Ga4InP4Sb (space group No. 44), under biaxial strain of +2% in the (001) plane by PET-MAD-S 1.6+D3(BJ) (machine-learned potential) => volume 22.7 Å³ per atom
MgHgZn2TeSe3 (space group Cm), -1.5% biaxial strain in the (001) plane by HSE => calculated band gap 1.73 eV
Gd2CN2O2 (space group P-3m1), +1.6% biaxial strain in the (0001) plane by DSH => magnetic moment 2.00 μB per atom
MnS2Zn (space group No. 156), opposite spins on successive (10-11) layers by LDA (remark: doubtful: it includes the strain energy of another functional's geometry) => energy relative to the ferromagnetic start -293.4 meV per Mn atom
BiBr6KMg (space group No. 149), at 3 GPa by SCAN0 => calculated smallest direct gap 5.114 eV
PbSn4Te5 (space group I4/m) by PET-OMat-S (machine-learned potential) => bulk modulus 38 GPa
LuN4O2ScTa2 (space group No. 42) by MACE-MPA-0+D3(BJ) (machine-learned potential) => volume 12.1 Å³ per atom
ClF6K (space group No. 166), biaxially strained by +1.6% in the (11-20) plane, cell otherwise fixed by HSE => calculated smallest direct gap 4.565 eV, energy relative to the unstrained cell -0.056 meV/atom, mean in-plane stress, positive in tension 0.501 GPa
Ba2BiCa2SbSe (space group No. 107) by GGA-PBEsol => volume 36.4 Å³ per atom
GaI2 (space group Cm) by DSH => calculated smallest direct gap 3.821 eV
C2H7N3S2 (space group No. 2), at 1 GPa by rVV10 => calculated smallest direct gap 1.355 eV
IrPdSi2 (space group Pmc21) by LDA (remark: doubtful: the average over energy may be far from the value at the Fermi level itself, and can even change the other way) => density of states within about 0.2 eV of the Fermi level 0.223 states/eV per atom
ordered HfSi0.5Ge0.5 (space group No. 26) by GGA-PBEsol => density of states within about 0.2 eV of the Fermi level 0.200 states/eV per atom
Ba2BiKO5 (space group No. 71), biaxially strained by -1.5% in the (010) plane, cell otherwise fixed by r²SCAN => electron effective mass 0.78 electron masses
ordered Ba0.75Ca0.25S (space group No. 51) by optB88-vdW => electron effective mass 0.45 electron masses
trirutile O6Ta2V, biaxially strained by +3% in the (001) plane, cell otherwise fixed by GGA-PBEsol (remark: not the ground state) => reflectance at 589 nm 14.74 %, refractive index at 589 nm 2.013, extinction coefficient at 589 nm 0.605, refractive index at 193 nm 1.940, extinction coefficient at 193 nm 1.422